formula  symmetry  case  functional  remark  result
amorphous Si₃N₄ film surface with NH₂ and NH site densities of 4.3 and 4.3 nm⁻², respectively  -  reaction [C2H3O2]* + Ru(cymene)(chd) → [C2H3O2]Ru(cymene)* + chd (Ru(cymene)(chd) = (1,3-cyclohexadiene)(p-cymene)ruthenium) at a full inhibitor layer of acetic acid (bound by AcOH + NH2* → C2H3O2* + NH3; 4.3 per nm²), less one molecule per cell,, 1.16 nm² supercell  ωB97M-V//r2SCAN+rVV10  not checked against measurements; its edge-sharing tetrahedra may be unusually reactive; one patch of a glass that a learned potential made; the slab has a lower form  reaction energy between isolated reactants and isolated products 1.24 eV
amorphous phase of In-Ga-Zn-O with 10:1:1 cation stoichiometry  -  O atom (neighbours Zn at 1.99 Å (which has 4 O), Zn at 2.07 Å (5 O), In at 2.13 Å (4 O), In at 2.16 Å (4 O); 2.43 Å from the defect) at an O vacancy (charge 0; the missing O was bonded to 4 In; nearest metals In at 2.0 Å, In at 2.0 Å, In at 2.5 Å, In at 3.0 Å and Zn at 3.4 Å), broadening = 1 eV, energy calibrated to expt. ZnO peak  LAK with a full core hole on r2SCAN geometries  not checked against measurements; a learned potential made the glass; it may ionize in a larger cell  O K-edge XAS peak cross-section (1st of 3 peaks) 0.91 Mb; peak absorption cross section at the oxygen K edge (2nd peak out of 3) 0.88 Mb; O K-edge absorption cross section at the 3rd of 3 peaks 0.52 Mb
InGaZnO₄  P2/m  (V_In + Hf_In) complex, Ga and Zn ordered in rows, charge -1, spin 1/2, on the In site with 6 O at a mean 2.19 Å and the In site with 6 O at a mean 2.19 Å, about C1 symmetry, nucleus: Ga with 5 O at 1.87 to 2.17 Å, 4.8 Å from the atom with the most spin  PBEsol on HSE06 geometries  -  ⁶⁹Ga quadrupole coupling constant 7.28 MHz; Voronoi spin population of the atom 0.000 electrons
w-Al₀.₆₇Sc₀.₃₃N:Gd with Gd at 16.7% of cation sites  -  0 GPa, Al₂₄Sc₁₆Gd₈N₄₈ quasirandom supercell, single configuration  r2SCAN+rVV10  -  effective CN of N 3.5; d_mean(N), bond length 1.994 Å